[HSE06 hybrid DFT] KAuO2 (Cmce): computed least direct gap = 3.42 eV